First-principles data

| Compound | Symmetry | Case | Theory | Remark | Result |
|---|---|---|---|---|---|
| HgAlGaTe2Se2 | P1 | - | vdW-DF3-opt1 | doubtful: it includes the strain energy of another functional's geometry | energy of mixing ΔE_mix (reference states: HgGa2Te2Se2 and HgAl2Te2Se2, both in space group P1) 3.199 meV/atom |
| SrSc2S3O | Cmc21 | - | vdW-DF | doubtful: it includes the strain energy of another functional's geometry | energy of mixing ΔE_mix (reference states: SrSc2O4 and SrSc2S4, both in space group Cmcm) 77.16 meV/atom |
| YTlSeTe | P-6m2 | (11-20) surface, 8.4 Å film | PBEsol | - | calculated lowest direct bandgap 1.458 eV |
| CsNaPo | P4/nmm | (100) facet, 13.4 Å film | HSE06 | - | E_vac − E_CBM 2.16 eV |
| ScTa2VRu4 | P4/mmm | - | HSE06 | - | mean density of states in a window of roughly ±0.4 eV centred on EF 0.112 states/eV per atom; spin polarization near the Fermi level -21.31 %; maximum spin magnetic moment on a single atom 1.811 μ_B |
| La3Cu3Bi4 | I-43d | As substitutional on Bi, 1 in 16 | PBEsol | - | calculated largest eigenvalue gap in the neighborhood of the Fermi level 0.287 eV; calculated energy of the lowest unoccupied state relative to the highest occupied state 0.287 eV |
| rutile germanium(IV) oxide | - | (100) facet, 8.9 Å film | r²SCAN | - | valence band maximum below the vacuum level 8.86 eV |
| lithium hexafluoroplumbate(IV) | P-31m | - | HISS | - | calculated lowest direct bandgap 6.401 eV |